First-principles data

We ran HSE06 on NbNiCuAl [#119] and found that its calculated band gap is 0.00 eV.
We ran HSE06 on the (10-11) surface of Ir2Pd3 [R-3m] (9.4 Å film) and found that its calculated band gap is 0.00 eV.
We ran r2SCAN on gold-site indium (In_Au) in YAuBi2 [#12] (site fraction 1/8) and found that its density of states within about 0.4 eV of the Fermi level is 0.344 states/eV per atom.
We ran r²SCAN+D3(BJ) on an atomically thin sheet of TiSn2S6 [#162] (1 monolayer) and found that its cleavage energy is 0.30 J/m2.
We ran PBEsol on chromium-site vanadium in chromium dinitride (CrN2) [#194] (site fraction 1/18) and found that its calculated widest gap near the Fermi level is 0.726 eV and its calculated gap between filled and empty levels is 0.000 eV.
When MoPd12 [#204] is calculated with r2SCAN, the density of states within about 0.4 eV of the Fermi level is 1.126 states/eV per atom.
When the (110) surface of Pt5Au4 [I4/mmm] (12.0 Å film) is calculated with MACE-MPA-0 (machine-learned potential), the surface energy is 1.19 J/m2.
When Mg2Sc2Pd3Pt9 [#139] is calculated with HSEsol, the calculated band gap is 0.00 eV.
When LaBiO2Te [I4mm] is calculated with HSE06, the calculated widest gap near the Fermi level is 1.385 eV and the calculated gap between filled and empty levels is 1.385 eV.
When boron-site chromium (Cr_B) in silver tetracyanoborate (AgBC4N4) [#215] (site fraction 1/4) is calculated with r2SCAN, the lattice constant a is 5.848 Å, the mean distance from the doped site to its 4 nearest neighbours is 1.988 Å and the change in volume per atom is 5.530 %.
We ran HSE06 on a (11-20)-oriented InMnGaF6 surface [#149] (10.9 Å slab) and found that its largest spin moment on one atom is 4.462 μB.
When nitrogen-site sulfur (S_N) (site 3 of 3) in B3N2P [#21] (site fraction 1/8) is calculated with r2SCAN, the lattice constant a is 4.046 Å, the lattice constant b is 12.07 Å, the lattice constant c is 4.043 Å, the mean distance from the doped site to its 4 nearest neighbours is 1.893 Å and the change in volume per atom is 6.162 %.
We ran PBEsol on the (100) surface of CaPd2SiP [I4mm] (6.2 Å film) and found that its work function is 4.09 eV.
We ran HISS on the (1 0 0) face of lithium hexafluoroplatinate(IV) (Li2PtF6) [#136] (9.3 Å slab) and found that its electron affinity is 7.70 eV.
We ran PET-MAD-S 1.6 (machine-learned potential) on a neutral P vacancy (site 2 of 4) in Hf3ZrP4 [P3m1] (32-atom cell, from the pure elements) and found that its formation energy is 4.04 eV.
When tin-site gallium (Ga_Sn) (site 2 of 3) in La2IrSn8 [#65] (site fraction 1/24) is calculated with r2SCAN, the lattice constant a is 6.713 Å, the lattice constant b is 6.715 Å, the lattice constant c is 12.48 Å, the mean distance from the doped site to its 12 nearest neighbours is 3.312 Å and the change in volume per atom is -0.829 %.
We ran PBEsol on neutral antisite phosphorus on the iron sublattice (P_Fe) in Nb4FeP [#124] (supercell of 24 atoms) and found that its density of states within about 0.4 eV of the Fermi level is 0.886 states/eV per atom.
We ran PET-OMAD-S (machine-learned potential) on Sr2AuN [#166] and found that its shear modulus (Hill average) is 25.68 GPa, its Young's modulus (Hill average) is 65.39 GPa, its elastic constant C11 is 78.40 GPa, its elastic constant C12 is 28.39 GPa, its elastic constant C13 is 33.12 GPa and its elastic constant C33 is 87.98 GPa.
We ran LDA on Ir2Rh [I41/amd] and found that its density of states within about 0.4 eV of the Fermi level is 1.079 states/eV per atom.
We ran mBEEF on magnesium-site gold (Au_Mg) in layered hexagonal MgMoN2 (site fraction 1/8) (remark: doubtful) and found that its net spin moment of the cell is 0.399 μB and its largest spin moment on one atom is 0.139 μB.
When neutral antisite yttrium on the zinc sublattice (Y_Zn) in Y2FeZnC [#123] (supercell of 30 atoms) is calculated with BLYP (remark: doubtful), the net spin moment of the cell is 0.001 μB.
When silver-site zinc (Zn_Ag) (next to 6 Ag and 6 Al) in NiAg2Al5 [#160] (site fraction 1/8) is calculated with r²SCAN+SOC (remark: doubtful: it includes the strain energy of another functional's geometry), the substitution energy is 0.11 eV.
We ran PBEsol on a (1 0 0)-oriented Gd2CoAl4Ge2 surface [#139] (6.2 Å slab) and found that its net magnetic moment is 1.59 μB/atom.
When Cs2K2OsO4 [#12] is calculated with PBEsol, the volume is 21.5 Å³/atom.
When a (10-10)-oriented Sc3CoIn3Ge2 surface [#189] (18.2 Å slab) is calculated with LDA (remark: doubtful: it includes the strain energy of another functional's geometry), the surface energy is 1.17 J/m2.
We ran LDA on a (1 1 0)-oriented InAlAsSb surface [#31] (15.0 Å slab) and found that its ionization energy is 5.01 eV.
When a sheet of In2TeSe [P63mc] (1 layer) is calculated with vdW-DF2, the formation energy is -0.36 eV/atom.
We ran PBEsol on antimony-site arsenic (As_Sb) in In3AlP2Sb2 [#35] (site fraction 1/8) and found that its substitution energy is -0.47 eV.
When a (11-20)-oriented RbGaSbH surface [#156] (8.7 Å slab) is calculated with PBEsol, the ionization energy is 4.21 eV.
We ran PBEsol on neutral antisite nitrogen on the carbon sublattice (N_C) (site 2 of 2) in Hf5C4N [#12] (supercell of 30 atoms) and found that its density of states within about 0.4 eV of the Fermi level is 0.181 states/eV per atom.
We ran PET-OMat-S+D3(BJ) (machine-learned potential) on a neutral sulfur interstitial (S_i) in ordered InSe0.5S0.5 [#186] (48-atom supercell, referenced to the pure elements) and found that its formation energy is 1.39 eV.
When a (1 0 0)-oriented Ag2GeS2Te surface [#44] (6.2 Å slab) is calculated with PBEsol, the electron affinity is 4.74 eV.